DFT results

crystal, system, theory, remark, activation barrier (from the adsorbed state) [eV], transition-state energy (relative to the separated reactants) [eV]
α-cristobalite SiO2(101) surface with 4.9 single silanol groups/nm², "reaction O-Ga(NMe2)2* + NH3 → O-Ga(NH2)(NMe2)* + HNMe2 (co-reactant's ligand exchange; following O-H* + Ga(NMe2)3 → O-Ga(NMe2)2* + HNMe2; the grafted Ga is bonded to one O and one OH of the surface), computational cell spanning 1.63 nm^2", rev-vdW-DF2//r2SCAN+rVV10, r2SCAN+rVV10 missed its lab check on barriers; a barrierless path may exist; a higher saddle may lie on the way; the saddle covers only a later part of the step, 0.08, -0.69